DFT results

CdHfF6 (P4/mmm), P4/mmm order with 33% unlike pairs
functional: PBEsol
ΔE relative to the Fm-3m configuration: 231.6 meV/atom

RuZrNbN2 (R3m)
functional: BEEF-vdW
remark: doubtful: it includes the strain energy of another functional's geometry
heat of formation: -0.7 eV per atom

Ni2In-type Mn2Sn, spins alternating (11-20) planes
functional: PBEsol
near-Fermi-level density of states (DOS, window half-width ≈ 0.4 eV): 0.977 states/eV per atom
largest local magnetic moment (spin contribution): 2.853 μ_B
energy relative to the FM-initialized state: 29.19 meV per Mn atom

orthorhombic Y8C2BiPb3 (Amm2, no. 38), +1.6% biaxial strain in the (001) plane
functional: PET-MAD-S 1.6 (machine-learned potential)
V/N: 27 A^3/atom

hexagonal CaCdPH (P63mc, no. 186)
functional: SevenNet-l3i5 (machine-learned potential)
lowest optical phonon frequency at Γ (imaginary shown as negative): 60.34 cm⁻¹

Ta3Ag (Pm-3n)
functional: LDA (VWN)
near-Fermi-level density of states (DOS, window half-width ≈ 0.2 eV): 1.416 states/eV per atom

tetragonal CrRh6Ag (P4/mmm, no. 123)
functional: WC
net spin moment: 0.1 Bohr magnetons per atom

tetragonal CrSn2O6 (P42/mnm, no. 136)
functional: PBEsol
V/N: 11 A^3/atom

tetragonal MnRu4CuGa2 (P4/mmm, no. 123)
functional: PET-OMat-S (machine-learned potential)
elastic modulus C44: 140.3 GPa
Poisson's ratio (Voigt–Reuss–Hill average): 0.312
polycrystalline P-wave velocity: 5.675 km/s
isotropic aggregate V_S: 2.969 km/s
elastic Debye temperature θ_D: 415.8 K

hexagonal SrHOCl (P63mc, no. 186), +2.25% biaxial strain in the (11-20) plane
functional: HSE06
calculated direct gap E_g,dir: 6.410 eV
directionally averaged hole effective mass (harmonic mean): 1.790 m_0
E_strain: 3.277 meV/atom
mean in-plane normal stress in the tension-positive convention: 1.335 GPa

rhombohedral Sc4RuPd2Zn (R-3m, no. 166)
functional: HSEsol
V/N: 17 A^3/atom

chalcopyrite MgGeP2, +2% biaxial strain in the (001) plane
functional: SCAN
electron band mass: 0.36 m_0